compound; symmetry; case; functional; remark; pair interaction energy (negative = attractive) [eV]
Ga9In2Zn10Cu3La6; P1; pair in the middle configuration; r²SCAN; doubtful; 0.196
Bi8Se5Cl; R-3m; two solute atoms far from each other; rSCAN; doubtful: it includes the strain energy of another functional's geometry; 0.245
Pd2Pt13Al; Amm2; pair in the middle configuration; r2SCAN+SOC; doubtful: it includes the strain energy of another functional's geometry; 0.284
ZnTa2SO5; P1; middle pair; LDA; doubtful: it includes the strain energy of another functional's geometry; 0.360
Hf2Pt8AlNi5; Cm; middle pair; PBEsol; doubtful: the cells may differ in a second way, such as a distortion that only some of them made, so their differences needn't come from the stated change; 1.446
ReMg7P4N12; P1; pair in the middle configuration; PBEsol; doubtful: two programs disagree under PBEsol; -2.956
Ni2Pd2ScY11; P1; pair in the middle configuration; HSE06; doubtful: it includes the strain energy of another functional's geometry; -0.099
Mo2W9Si16; P1; two dopants in close proximity; TM; doubtful: it includes the strain energy of another functional's geometry; -1.632